According to r2SCAN shifted to the HSE06 gap with spin–orbit coupling, cubic Fr2PoCl6 (Fm-3m) has a n(0) of 1.98, an electronic dielectric constant of 3.92, an index of refraction at 589 nm of 2.09, a V-number of 9.4, a threshold energy for direct absorption of 1 per micrometer of 3.33 eV and a computed absorption onset energy minus bandgap of 0.31 eV.
According to r2SCAN meta-GGA, hexagonal NaY3SiS7 (P6_3) has a principal EFG component Vzz at the Si site of -0.89 ×10²¹ V/m² and a silicon electric field gradient (EFG) asymmetry parameter of 0.00.
According to r2SCAN meta-GGA, rhombohedral LiCa3SbO6 (R-3c) has an E_f of -2.66 eV/atom.
According to r2SCAN meta-GGA, Nb3AuC (Cmcm) has a shear modulus G of 63.1 GPa, a Young's modulus of 172 GPa, a Poisson ratio of 0.36, a calculated density of 10.4 g/cc, a bulk modulus B of 208 GPa and a universal anisotropy of 0.77.
According to r2SCAN meta-GGA, orthorhombic Ru3AuAl4 (Pmmm) has an electronic density of states at the Fermi level N(EF) of 0.19 per eV per atom.
At the r2SCAN meta-GGA level, rhombohedral Bi3O3S (R-3) shows an avg. Bader charge (Bi) of 1.58 e, an avg. Bader charge (O) of -1.22 e and an avg. Bader charge (S) of -1.07 e.
At the r2SCAN meta-GGA level, Zr2TaAg (Pmmm) shows an atomic volume of 20.4 Å³/atom.
At the r2SCAN meta-GGA level, orthorhombic Y4Pd3Zn (Pmm2) shows a C11 of 97.5 GPa, a C12 of 66.0 GPa, a C13 of 64.0 GPa, a C22 of 112 GPa, a C23 of 77.4 GPa and a C33 of 112 GPa.
At the GW (G0W0 from r2SCAN) level, rhombohedral YBi3O6 (R-3) shows a computed Eg^dir of 3.93 eV, a quasiparticle weight at the valence band maximum of 0.76, a quasiparticle renormalization factor Z at the CBM of 0.81, a computed band gap including spin-orbit coupling of 3.58 eV and a computed SOC-corrected minimum direct gap of 3.66 eV.
At the HSE06 hybrid DFT level, tetragonal Sr2NiN2 (I4/mmm) shows a computed Eg^dir of 2.79 eV.
According to r2SCAN meta-GGA, cubic RuTeSe (P2_13) has a Ru 4d orbital occupancy per atom of 7.4, a centroid of the occupied Ru 4d PDOS (E_VBM = 0) of -1.52 eV, a Te 5s orbital occupancy per atom of 1.7, a centroid of the occupied Te 5s PDOS (E_VBM = 0) of -11.38 eV, a Te 5p orbital occupancy per atom of 3.8 and a centroid of the occupied Te 5p PDOS (E_VBM = 0) of -3.46 eV.
According to r2SCAN meta-GGA, Sr3Pd4In4 (I-43m) has an interband ε2 at 3 eV of 6.9 and an interband ε2 at 5 eV of 4.1.